| compound | symmetry | case | functional | remark | result |
|---|---|---|---|---|---|
| Ge4SSe3 | Pm | +2% biaxial strain in the (001) plane, other dimensions held | rev-vdW-DF2 | - | mean NN distance 2.540 Å; shortest bond length from S to its first coordination sphere 2.429 Å; distance from S to its farthest first-shell neighbor 2.526 Å |
| ordered Ta₀.₅Nb₀.₅Sb | Imm2, orthorhombic | - | RPBE | doubtful: it includes the strain energy of another functional's geometry | ΔE_f -0.01 eV per atom |
| SnSiGe2 | P3m1 | -2.4% uniaxial strain along [11-20] | GFN1-xTB (tight binding) | without LO-TO splitting | ω_max(Γ) 377 cm⁻¹ |
| Zr₂SnPtS₈ | C2/m, monoclinic | +1.2% isotropic strain within the (100) plane | DFT-PBE | - | length of lattice vector a 12.23 Å; unit cell dimension b 7.459 Å; cell length c 7.433 Å; calculated density 4.425 g cm⁻³; mean NN distance 2.490 Å; shortest bond length from Sn to its first coordination sphere 2.580 Å |